DFT (PBEsol) gives Ag migration by the interstitial mechanism in CaF2 (Fm-3m) (path: the lowest for long-range travel, charge 0) (remark: the supercell may bias an open shell's anisotropy; not checked against measurements) a lowest principal value of the elastic dipole difference, saddle point minus orientation-averaged ground state (positive = expansive) of -3.0 eV, a ΔP2 (ΔP1 ≤ ΔP2 ≤ ΔP3), principal values of the saddle-point elastic dipole minus the orientation-averaged ground-state dipole, positive = expansive of -0.1 eV and a largest principal value of the saddle-point elastic dipole tensor relative to the orientationally averaged ground-state dipole tensor (positive for lattice expansion) of 3.9 eV. RPBE on rescaled r2SCAN geometries gives an added hydrogen atom in amorphous Ta75Si25 (one cell, deepest site, neighbors: Ta (1.99 Å), Ta (2.02 Å), Ta (2.07 Å), Ta (2.11 Å), ZPE excluded) (remark: the same calculation in r2SCAN missed its lab check on diffusion barriers; a learned potential made the glass) an energy change per atom on dissolving from H2 gas into the most stable site of -0.30 eV. r2SCAN-D4//rev-vdW-DF2 gives solid Cu(hfac)2 (molecular crystal, space group P-1, 1 formula unit per primitive cell) (remark: the same calculation in rev-vdW-DF2 missed its lab check on differences between like compounds; melting and decomposition are ignored; this method overstates metal-organics' vapor pressures, on average over tenfold; a very soft mode may overstate the entropy and pressure) a log10(p_vap/Pa) at 25 °C of -1.2 and a log10(p_vap/Pa) at 50 °C of 0.4. r2SCAN+rVV10//rev-vdW-DF2 gives the reaction ScBr3* + Si* → ScBr2* + SiBr* on Sc/Si-terminated ScSi(010) (axes c < a < b) (remark: the same calculation in rev-vdW-DF2 missed its lab check) an activation barrier from reactants adsorbed at infinite separation of 1.89 eV. DFT (r2SCAN) gives B GB diffusion in fcc Rh (along the Σ3(111)[1-10] STGB) (remark: this method missed its lab check) a [1-10] diffusion activation energy, migration plus any defect formation of 1.66 eV, a [11-2] diffusion activation energy, migration plus any defect formation of 1.66 eV, a minimum activation energy over directions, referenced to bulk diffusion of -0.51 eV and a ΔQ + E_seg for the direction of lowest activation energy, with ΔQ = Qgb − Q_bulk of -0.50 eV. r2SCAN on HSE06 geometries predicts that a pair made of C on the O site and Cu at an interstitial site (C_{O}–Cu_{i}) in low quartz (SiO2) (charge +2, spin 1/2, about C1 symmetry, nucleus: Cu with 2 O at 1.86 to 1.89 Å and 1 C at 2.11 Å, part of the defect, 2.11 Å from the atom with the most spin) (remark: may be spin-contaminated) has a Voronoi spin population of the atom of -0.124 electrons. PBE0-D3(BJ) on r2SCAN+rVV10 geometries gives the reaction Hf-O + H2 → Hf-H + H-O of one molecule with one Hf-O bond in HfAl2O5 with an amorphous structure (at one 2.09 Å bond chosen for a low-lying TS, where the attacked Hf has 6 O neighbors and the leaving O has 2 Al and 1 Hf, at 99° and 111° to the bond) (remark: barely checked against measurements; a learned potential made the glass; other bonds change too; probably about 0.2 eV too low, to judge by coupled cluster on molecules; the search is unsure in glasses with a metal; includes the molecule's move from another atom, where it may react more easily; the attacked bond doesn't fully break) an activation energy relative to the molecule's lowest-energy state next to the bond of 0.54 eV. r2SCAN with HSE06 band edges gives Cr on the Pb site (CrPb) in TiZrPb2O6 (R3m, no. 160) (3a site, 9-fold coordinated by O, average neighbour distance 2.77 Å, with elemental reservoirs) (remark: a lower state may be missing; not checked against measurements) a formation energy (EF = Eg/2) of -0.46 eV and a q minimizing the formation energy E_f(q) at EF = Eg/2 above the VBM of 1 e. optB88-vdW//rev-vdW-DF2 predicts that the surface reaction SiH3SiH2(ad) → SiH3(ad) + SiH2(ad) on Si-terminated Mo3Si(110) after deposition of 14.8 Si atoms/nm² (1.35 nm² surface supercell) (remark: not checked against measurements; the surface itself rearranges; an adsorbed state may be short-lived; the layer has a lower arrangement that the search missed) has a surface reaction energy ΔE, each adsorbate in its own cell of -0.76 eV. rev-vdW-DF2 predicts that F transfer from adsorbed TiF4 to the Si/Ti-terminated C54-TiSi2(131) surface (unit cell with a < b < c) to give TiF3* and F* (remark: this method missed its lab check; the barrier may be too low, as DFT didn't follow the whole path) has an activation energy (Ea) relative to the adsorbed reactant state of 0.30 eV and a transition-state energy referenced to the vapour-phase reactant of -2.26 eV. HSE06 ΔSCF on r2SCAN geometries predicts that a Ga atom (neighbours O at 1.78, 1.84, 1.88 and 1.95 Å; nearest metal Ga at 2.76 Å; 2.45 Å from the defect) at an O vacancy (charge +2; the missing O was bonded to 1 In and 2 Ga; nearest metals Ga at 2.1 Å, Ga at 2.4 Å, In at 2.5 Å, Ga at 3.6 Å and Ga at 3.6 Å) in non-crystalline In-Ga oxide of metal composition In:Ga = 1:5 (remark: not checked against measurements; a learned potential made the glass; includes a lasting rearrangement of the glass; without the cell's charged background, about 0.2 eV higher per unit of positive charge) has a gallium 2p core-level binding energy minus its mean value in the film without defects of 0.62 eV. hybrid DFT (HSE06) predicts that H interstitial near the interface of SiO2 on the (0001) and (000-1) faces of 4H-SiC, model 3 (2.4 Å from interface 2 on the amorphous SiO2 side, C face (000-1) of 4H-SiC, q = +1: 1 O bonds, q = -1: 1 O bonds) (remark: one site in one model; its rebonding leaves an atom further out short of a bond; involves a charge that breaks a bond of the interface's own; the H stays a proton, with its electrons on the stack's own atoms) has a net magnetic moment (spin only) in charge state -1 of 0.00 μ_B, a shortest bond distance from the H atom, to a neighbouring O, charge state -1 of 0.960 Å and a Q(H) from IAO analysis, charge state -1 of 0.39 e. DFT (r2SCAN) gives an As dangling bond (backed by one Al, one Ga and one In) with added NH2 near the interface of Al2O3 on As-terminated In0.5Ga0.5As(001) (interface 2: In0.5Ga0.5As(001)/Al2O3, lower In0.5Ga0.5As face, As termination, 0.8 Å into In0.5Ga0.5As) (remark: one site in one model; the defect moves or rebonds away from this site; the site was built around H, so may be tight; a lower structure may be missing; the passivant also bonds to other atoms; not checked against measurements) a passivation ΔE referenced to molecular N2 and H2, midgap Fermi level of In0.5Ga0.5As, negative if exothermic of -1.30 eV and a defect passivation reaction energy from NH3 evolving 1/2 H2, exothermic negative, EF at midgap of In0.5Ga0.5As of -0.31 eV. DFT (PBEsol) predicts that Mg_1 on clean InAs(110) (remark: the same calculation in r2SCAN+rVV10 missed its lab check on barriers; the adatom is metastable, as it's lower once it enters or rearranges the surface) has a ΔE_hop, easy direction of 0.650 eV and an activation energy for adatom hopping in the second easiest direction of 1.071 eV. r2SCAN on HSE06 geometries predicts that S on the O site (SO) in monoclinic Ga2O3 (charge +3, spin 1/2, on the O site with 3 Ga at a mean 1.91 Å, about C1 symmetry, nucleus: S with 1 O at 1.58 Å and 2 Ga at 2.36 to 2.51 Å, part of the defect and with the most spin) (remark: this charge is never the stable one; the isotropic part lacks core polarization) has an A_iso(³³S) of 60.1 MHz and a dipolar part T of the ³³S hyperfine tensor (A∥ = A_iso + 2T) of 62.6 MHz. r2SCAN+rVV10//rev-vdW-DF2 gives the decomposition of adsorbed AlH(CH3)2 to adsorbed Al(CH3)2 and adsorbed H on aluminum-terminated θ-CuAl2(001) with 6.8 preadsorbed iodine atoms per square nanometer (1.46 nm² surface supercell) (remark: the same calculation in rev-vdW-DF2 missed its lab check on clean surfaces' barriers; the surface itself rearranges; the layer rearranges into a higher form than its reference, and a lower one may exist; it binds differently on the clean surface) a change in transition-state energy from the clean surface, with both energies relative to the gas of 0.79 eV. HSE06 on r2SCAN geometries gives a Ga atom (neighbours O at 1.79, 1.84 and 1.91 Å; H at 1.61 Å; nearest metal Ga at 2.82 Å; 1.61 Å from the defect) at an O vacancy holding one H (charge +1; as H on metal; the missing O was bonded to 1 In and 2 Ga; nearest metals Ga at 1.9 Å, In at 2.1 Å, Ga at 2.4 Å, Zn at 2.8 Å and In at 3.6 Å) in amorphous oxide with a metal composition of In:Ga:Zn = 1:2:1 (remark: such values missed their lab check; a learned potential made the glass) a C_Q (e²qQ/h) of ⁷¹Ga of 20.4 MHz and an EFG tensor asymmetry of 0.82. HSE06 on r2SCAN geometries gives an O atom (bonded to 2 Ga and 1 Zn; 3.60 Å from the defect) at an O vacancy with one H 2.2 Å away (charge -1; as H on metal; the missing O was bonded to 2 Ga and 2 Zn; the metals nearest to the vacant site are Ga at 1.4 Å, Ga at 1.6 Å, Zn at 2.1 Å, Zn at 2.6 Å and Zn at 2.7 Å) in amorphous Ga-Zn oxide (Ga:Zn = 1:1) (remark: such values missed their lab check; a learned potential made the glass; metals trap two of the electrons) an oxygen-17 quadrupolar coupling C_Q of 6.03 MHz. hybrid DFT (HSE06) predicts that a pair made of an Au substitutional and vanadium at an interstitial site in diamond cubic Si (charge -1, spin 3/2, about C3v symmetry, nucleus: Si with 4 Si at 2.34 to 2.36 Å, 5.97 Å from the atom with the most spin, mean of 3 alike) (remark: sensitive to the k-mesh; the isotropic part lacks core polarization) has a ²⁹Si a_iso of -4.56 MHz and a ²⁹Si dipolar hyperfine coupling T (A∥ = a_iso + 2T) of -0.36 MHz. PBEsol ΔSCF on r2SCAN+rVV10 geometries gives an F atom (bonded to C; F-C 1.37 Å) of intact adsorbed hexafluorobutadiene on clean MgO(100) (coverage 0.71 × 10¹⁴ cm⁻²) (remark: its lab check passed, but had no case like this; at best metastable, as a reacted form is lower) a binding energy Eb of the fluorine 1s level with respect to the vacuum level of the surface without adsorbates (calibrated to one measured line) of 690.92 eV. HSE06 at r2SCAN's lattice predicts that B on Si's site next to C on Si's site in 3C-SiC (F-43m) (3C polytype, charge +1, Cs symmetry, local vibrational mode: the highest of 6, mainly a stretch of C-C) (remark: the structure may be metastable in r2SCAN) has a ν_harm of 1141 cm⁻¹. harmonic transition-state theory on RPBE//rev-vdW-DF2 gives the reaction WBr5* + B* → WBr4* + BBr* on W(110) (remark: close to its periodic image, so may depend on the cell's size; the path's real top is probably higher; only an estimate, as no saddle converged; further bonds break past the saddle) a 200 °C forward rate constant per site at unit coverages, log10(k/s⁻¹) of 7.7, a 300 °C forward rate constant per site at unit coverages, log10(k/s⁻¹) of 8.6, a 400 °C forward rate constant per site at unit coverages, log10(k/s⁻¹) of 9.3 and a log10 of the reverse reaction rate per site in s⁻¹ at unit coverages and 300 °C of 3.6. rev-vdW-DF2 gives Co(Me-amd)2 adsorbed on Co/Si-terminated CoSi(100) precovered with 2.6 N(CH3)2 per nm² (1.56 nm² cell, Me-amd: N,N'-dimethylacetamidinate) (remark: this method missed its lab check on clean surfaces) a chemisorption or physisorption energy (negative if bound) of -2.72 eV and an adsorption energy penalty vs. the clean surface (positive = weaker binding) of 2.14 eV. TASK on r2SCAN geometries gives AlSb (F-43m) with a substitutional beryllium concentration of 1.1×10²¹ cm⁻³ (6.25% of the aluminum sublattice) (regular array of uncharged dopant atoms, r2SCAN+rVV10-optimized cell of the undoped host, spin-orbit effects omitted) (remark: not checked against measurements) a valence band maximum minus Fermi energy for the pristine crystal with an equal number of holes in the rigid-band picture of 0.283 eV and a rigid-band density of states at the Fermi level of the undoped host at the same hole concentration of 5.9e+21 per eV per cm³. r2SCAN+rVV10 gives a substrate-free GeO2 film (tetragonal rutile, P42/mnm) with (101) orientation and 6 layers of cations (2×1 supercell, 2 × (NH substituted for O) per 46 Å² cell on each surface) (remark: not checked against measurements) an interlayer spacing between cation layers 1 and 2 (numbered from the surface, averaged over both faces) of 2.507 Å, an interlayer spacing between cation layers 2 and 3 (numbered from the surface, averaged over both faces) of 2.417 Å and an interlayer spacing between cation layers 3 and 4 (numbered from the surface, averaged over both faces) of 2.407 Å. r2SCAN-D4//ωB97X-D3(BJ) predicts that gaseous Ti(OMe)4(SMe2) (name: (dimethyl sulfide)tetramethoxotitanium) (remark: not checked against measurements) has a vertical IP of 7.99 eV, an adiabatic IE of 7.37 eV, an EA_ad of 0.13 eV and a vertical photodetachment energy of the anion of 0.70 eV. HSE06 ΔSCF on r2SCAN+rVV10 geometries gives a C atom (in C6H14N; bonded to 3 H and C; one of 4 alike) of the adsorbed product of the step SiH3(NiPr2) → SiH3* + NiPr2* on bare (110) surface of rutile TiO2 (coverage 0.87 × 10¹⁴ cm⁻²) (remark: not checked against measurements; the product may have lower forms) a C 1s XPS chemical shift referenced to the C atom bonded to C and 3 H in the free SiH3(NiPr2) molecule of -0.33 eV. HSE06 on r2SCAN geometries predicts that a Ga atom (neighbours O at 1.86, 1.86, 1.87 and 1.90 Å; nearest metal Zn at 2.76 Å; 1.98 Å from the defect) at an O vacancy (charge +2; the missing O was bonded to 2 Ga and 1 Zn; nearest metals Ga at 2.0 Å, Zn at 2.5 Å, Zn at 3.1 Å, Ga at 3.2 Å and Zn at 3.4 Å) in amorphous oxide with a metal composition of In:Ga:Zn = 1:3:6 (remark: such values missed their lab check; a learned potential made the glass; includes a lasting rearrangement of the glass) has a C_Q (e²qQ/h) of ⁷¹Ga of 30.2 MHz and an EFG tensor asymmetry of 0.35. HSE06 on r2SCAN geometries predicts that the recoil ejection of H3O from the surface of m-HfO2(-111) + 10.7 HBr nm⁻² (added to the bare surface) (non-covalently held H3O, kicked as one body along the outward surface normal, O depth 1.57 Å from the topmost atom, 1.31 nm² cell, 0 K) (remark: not checked against measurements; it's an ion on the surface but leaves neutral, so this includes moving an electron) has a rigid separation energy of neutral H3O from the surface (no atoms relaxed) of 5.68 eV. r2SCAN on HSE06 geometries gives Sn on the Zr site (SnZr) in monoclinic ZrO2 (P21/c, no. 14) (charge state -1, total spin 1/2, approximate point group C1) (remark: this charge is never the stable one) a total spin-up minus spin-down population of the O atoms of 0.48 electrons, a total spin-up minus spin-down population of the Sn atoms of 0.38 electrons and a total spin-up minus spin-down population of the Zr atoms of 0.14 electrons. DFT (r2SCAN) gives interstitial Cu at the As core of the perfect 60° dislocation in AlAs (F-43m) (Burgers vector 1/2⟨110⟩, line along ⟨110⟩, glide plane (111), core structure: glide set, with a 5/7 ring and a single period, one defect per 16.1 Å of line) (remark: not checked against measurements) an ε(+1/-1) − E_VBM in the bulk of 1.80 eV. r2SCAN ΔSCF on r2SCAN+rVV10 geometries predicts that a Si atom (bonded to 3 H and N, and to 2 Cu of the surface) of intact adsorbed (di-sec-butylamino)silane on bare Cu(111) (coverage 1.14 per nm²) (remark: not checked against measurements) has a core-level Si 2p3/2 binding-energy shift (relative to Si bonded to 3 H and N in gaseous SiH3(NsBu2), after adding the adsorbate-free surface's work function) of -0.99 eV, an initial-state part of the Si 2p3/2 shift (relative to Si bonded to 3 H and N in gaseous SiH3(NsBu2), after adding the adsorbate-free surface's work function) of 1.96 eV and a final-state (screening) part of the Si 2p3/2 shift (relative to Si bonded to 3 H and N in gaseous SiH3(NsBu2), after adding the adsorbate-free surface's work function) of -2.95 eV.